Q: What does r2SCAN+rVV10 give for a C atom (bonded to 2 H, C and Si) of intact adsorbed Si(nPr)Cl3 on amorphous Al2O3 with 7.2 OH groups/nm² (0.90 nm⁻² coverage) (remark: one small patch, and a learned potential made the glass; the surface is metastable, as it has a lower form; at best metastable, as a reacted form is lower; a bond of the surface opens)?
A: The length of the C–H bond is 1.09 Å, the d(C–C) is 1.53 Å, the length of the C–Si bond is 1.87 Å and the height relative to the topmost heavy atom of the surface before adsorption is 2.0 Å.